DFT results

formula; functional; remark; result
rhombohedral SrUO₄ (011̄2) covered by cubic ZnS (111)A, lattice match 2; r2SCAN+rVV10; -; "separation work 1.03 J/m2; smallest cross-interface atomic separation 2.02 Å; dipole potential step across the interface 0.962 eV"
cubic LaSn₃ (100)/cubic CaO (100) interface; r2SCAN+rVV10 with HSE06 band edges; this method failed a lab check: a barrier's change between two metals on one substrate; "n-SBH 1.86 eV; p-SBH 3.45 eV"
F-43m ZnS(110) on F-43m AlSb(110); r2SCAN+rVV10; -; "separation work 0.453 J/m2; smallest cross-interface atomic separation 2.32 Å; dipole potential step across the interface 0.210 eV"
a-SiO₂/(Ge,B)O_x/a-HfO₂ (Ge:B = 75:25 in the interlayer); r2SCAN meta-GGA; a learned potential made the glass; "V_th shift -0.161 V; thickness increment Δt 2.56 Å; energy difference ΔE per cation relative to the parent oxide crystal 0.318 eV"